Simulation summary

With PBEsol+DMFT at 600 K with a fixed double counting, paramagnetic, we obtain for Mn3Co2RuAs3 [Amm2] a paramagnet's gap by DMFT of 0.0 eV, a largest instantaneous local moment along one axis by DMFT of 3.56 μB and a paramagnet's largest lasting local moment along one axis by DMFT of 3.38 μB.
With PBEsol+DMFT at 600 K with a fixed double counting, paramagnetic, we obtain for Y3Fe2Si3 [Cmcm] a paramagnet's gap by DMFT of 0.0 eV, a mass enhancement by DMFT of 1.52, an electronic heat capacity coefficient γ by DMFT, per formula unit of 16.3 mJ/(mol K²), a largest instantaneous local moment along one axis by DMFT of 1.95 μB and a paramagnet's largest lasting local moment along one axis by DMFT of 0.69 μB.